DFT results

With r²SCAN, we obtain for LiSb3O8 (P21/c) a D$_{calc}$ of 6.11 g/cm^3, an E$_{hull}$ (compound itself excluded from the hull) of -58 meV atom⁻¹ and a cohesive energy per atom of 4.32 eV per atom.

With r2SCAN+rVV10, we obtain for CsSH (I4/m) a D$_{calc}$ of 3.65 g/cm^3, an E$_{hull}$ (compound itself excluded from the hull) of -198 meV atom⁻¹ and a cohesive energy per atom of 3.04 eV per atom.

With r2SCAN+rVV10, we obtain for AuSn$_5$Se$_4$ (I4/m) a D$_{calc}$ of 7.27 g/cm^3, an E$_{hull}$ (compound itself excluded from the hull) of 54 meV atom⁻¹, a cohesive energy per atom of 3.55 eV per atom and a D(E$_F$) of 0.28 per eV per atom.

Calculations on Nb$_5$Ga$_3$ (I4/mcm) with r²SCAN yield a D$_{calc}$ of 8.32 g/cm^3, an E$_{hull}$ (compound itself excluded from the hull) of 9 meV atom⁻¹, a cohesive energy per atom of 5.48 eV per atom and a D(E$_F$) of 0.53 per eV per atom.

When BaGeF6 (R-3m) is measured, the density is 4.56 g/cm³. With r2SCAN+U, we obtain for BaGeF$_6$ (R$\bar{3}$m) a D$_{calc}$ of 4.87 g/cm^3 and an E$_{hull}$ (compound itself excluded from the hull) of -123 meV atom⁻¹.

With r2SCAN+rVV10, we obtain for GeSiS$_3$ (P2$_1$/c) a D$_{calc}$ of 2.82 g/cm^3, an E$_{hull}$ (compound itself excluded from the hull) of 26 meV atom⁻¹ and a cohesive energy per atom of 4.17 eV per atom.

Experimentally, SiSe2 (phase not stated) has a density of 3.665 g/cm³ and a cohesive energy of 3.61 eV per atom (heats of formation). Calculations on SiSe$_2$ (P2$_1$/c) with r2SCAN+rVV10 yield a D$_{calc}$ of 3.80 g/cm^3, an E$_{hull}$ (compound itself excluded from the hull) of -500 meV atom⁻¹ and a cohesive energy per atom of 3.91 eV per atom.

Calculations on Li2Si3O7 (Pbcm) with r²SCAN yield a D$_{calc}$ of 2.44 g/cm^3, an E$_{hull}$ (compound itself excluded from the hull) of 1 meV atom⁻¹ and a cohesive energy per atom of 5.97 eV per atom.

Calculations on Cr$_2$NbO$_6$ (P4$_2$/mnm) with r²SCAN yield a D$_{calc}$ of 5.23 g/cm^3, an E$_{hull}$ (compound itself excluded from the hull) of 17 meV atom⁻¹, a cohesive energy per atom of 5.91 eV per atom and a D(E$_F$) of 0.22 per eV per atom.

With r²SCAN, we obtain for Ga$_2$Al$_4$O$_9$ (P$\bar{3}$c1) a D$_{calc}$ of 4.88 g/cm^3, an E$_{hull}$ (compound itself excluded from the hull) of 14 meV atom⁻¹ and a cohesive energy per atom of 5.91 eV per atom.

With r2SCAN+rVV10, we obtain for AgTi$_6$S$_{12}$ (P$\bar{3}$1m) a D$_{calc}$ of 3.55 g/cm^3, a cohesive energy per atom of 5.09 eV per atom and a D(E$_F$) of 0.337 per eV per atom.

With r²SCAN, we obtain for ZrTa$_2$C$_3$ (Immm) a D$_{calc}$ of 11.60 g/cm^3, an E$_{hull}$ (compound itself excluded from the hull) of 11 meV atom⁻¹, a cohesive energy per atom of 8.22 eV per atom and a D(E$_F$) of 0.27 per eV per atom.

With r2SCAN+rVV10, we obtain for MgBe$_2$Te$_3$ (Cc) a D$_{calc}$ of 4.56 g/cm^3, an E$_{hull}$ (compound itself excluded from the hull) of 44 meV atom⁻¹ and a cohesive energy per atom of 3.44 eV per atom.

With r²SCAN, we obtain for RuIn2 (P4/mmm) a D$_{calc}$ of 8.69 g/cm^3, an E$_{hull}$ (compound itself excluded from the hull) of 50 meV atom⁻¹, a cohesive energy per atom of 3.86 eV per atom and a D(E$_F$) of 0.42 per eV per atom.

In experiments on PbZrO3 (Pm-3m), the density is 7.9826 g/cm³ (cubic perovskite, 520 K, X-ray density from lattice constant). Calculations on cubic PbZrO$_3$ (Pm$\bar{3}$m) with r²SCAN yield a D$_{calc}$ of 7.99 g/cm^3, an E$_{hull}$ (compound itself excluded from the hull) of 92 meV atom⁻¹ and a cohesive energy per atom of 6.06 eV per atom.

In the lab, Ba3GeO5 (tetragonal) shows a density of 5.79 g/cm³. Calculations on Ba3GeO5 (P4/ncc) with r²SCAN yield a D$_{calc}$ of 5.96 g/cm^3, an E$_{hull}$ (compound itself excluded from the hull) of -12 meV atom⁻¹ and a cohesive energy per atom of 5.43 eV per atom.

With r²SCAN, we obtain for La$_2$Au$_5$Sn$_3$ (P$\bar{4}$m2) a D$_{calc}$ of 11.29 g/cm^3, an E$_{hull}$ (compound itself excluded from the hull) of 24 meV atom⁻¹, a cohesive energy per atom of 4.12 eV per atom and a D(E$_F$) of 0.48 per eV per atom.

With r2SCAN+rVV10, we obtain for LuBi(BO$_3$)$_2$ (R$\bar{3}$) a D$_{calc}$ of 6.94 g/cm^3, an E$_{hull}$ (compound itself excluded from the hull) of 22 meV atom⁻¹ and a cohesive energy per atom of 6.38 eV per atom.

Calculations on Mo$_2$AlGe$_3$ (P1) with r²SCAN yield a D$_{calc}$ of 8.09 g/cm^3, an E$_{hull}$ (compound itself excluded from the hull) of 16 meV atom⁻¹, a cohesive energy per atom of 4.60 eV per atom and a D(E$_F$) of 0.31 per eV per atom.

With r2SCAN+rVV10, we obtain for HfAsTe (Immm) a D$_{calc}$ of 9.50 g/cm^3, an E$_{hull}$ (compound itself excluded from the hull) of 1 meV atom⁻¹, a cohesive energy per atom of 5.01 eV per atom and a D(E$_F$) of 0.11 per eV per atom.

Calculations on Co$_4$Rh (P2$_1$/m) with r²SCAN yield a D$_{calc}$ of 9.83 g/cm^3, an E$_{hull}$ (compound itself excluded from the hull) of 33 meV atom⁻¹, a cohesive energy per atom of 4.85 eV per atom and a D(E$_F$) of 0.79 per eV per atom.

With r²SCAN, we obtain for Ag$_2$ZnIn$_2$S$_5$ (C222$_1$) a D$_{calc}$ of 4.74 g/cm^3, an E$_{hull}$ (compound itself excluded from the hull) of 14 meV atom⁻¹ and a cohesive energy per atom of 3.32 eV per atom.

Calculations on In$_{12}$IrV$_3$O$_{28}$ (Cm) with r²SCAN yield a D$_{calc}$ of 6.80 g/cm^3, an E$_{hull}$ (compound itself excluded from the hull) of 73 meV atom⁻¹ and a cohesive energy per atom of 4.81 eV per atom.

With r2SCAN+rVV10, we obtain for Ca$_2$Ir$_2$Ga (C2/c) a D$_{calc}$ of 8.64 g/cm^3, an E$_{hull}$ (compound itself excluded from the hull) of 6 meV atom⁻¹, a cohesive energy per atom of 5.13 eV per atom and a D(E$_F$) of 0.52 per eV per atom.

Calculations on PbBiO(PO$_4$) (P$\bar{1}$) with r²SCAN yield a D$_{calc}$ of 7.17 g/cm^3, an E$_{hull}$ (compound itself excluded from the hull) of -3 meV atom⁻¹ and a cohesive energy per atom of 4.76 eV per atom.

With r2SCAN+rVV10, we obtain for BaZnGa (P$\bar{6}$m2) a D$_{calc}$ of 5.36 g/cm^3, an E$_{hull}$ (compound itself excluded from the hull) of 54 meV atom⁻¹, a cohesive energy per atom of 2.68 eV per atom and a D(E$_F$) of 0.71 per eV per atom.

With r²SCAN, we obtain for La$_2$NF (R$\bar{3}$m) a D$_{calc}$ of 7.04 g/cm^3, an E$_{hull}$ (compound itself excluded from the hull) of 60 meV atom⁻¹, a cohesive energy per atom of 5.66 eV per atom and a D(E$_F$) of 0.31 per eV per atom.

With r2SCAN+rVV10, we obtain for IrMoSb$_4$C$_6$O$_6$F$_{26}$ (P1) a D$_{calc}$ of 3.72 g/cm^3, an E$_{hull}$ (compound itself excluded from the hull) of 164 meV atom⁻¹ and a cohesive energy per atom of 4.45 eV per atom.

Calculations on PrZrN2 (R-3m) with r²SCAN yield a D$_{calc}$ of 7.50 g/cm^3, an E$_{hull}$ (compound itself excluded from the hull) of -9 meV atom⁻¹ and a D(E$_F$) of 0.25 per eV per atom.

Calculations on KYTe$_2$ (R$\bar{3}$m) with r2SCAN+rVV10 yield a D$_{calc}$ of 4.55 g/cm^3, an E$_{hull}$ (compound itself excluded from the hull) of -161 meV atom⁻¹ and a cohesive energy per atom of 4.23 eV per atom.

With r²SCAN, we obtain for Sc$_2$ZrN$_3$ (C2/m) a D$_{calc}$ of 5.33 g/cm^3, an E$_{hull}$ (compound itself excluded from the hull) of 1 meV atom⁻¹, a cohesive energy per atom of 6.83 eV per atom and a D(E$_F$) of 0.19 per eV per atom.

Calculations on Mg$_3$InN (Pm$\bar{3}$m) with r2SCAN+rVV10 yield a D$_{calc}$ of 4.07 g/cm^3, an E$_{hull}$ (compound itself excluded from the hull) of 95 meV atom⁻¹, a cohesive energy per atom of 3.03 eV per atom and a D(E$_F$) of 0.26 per eV per atom.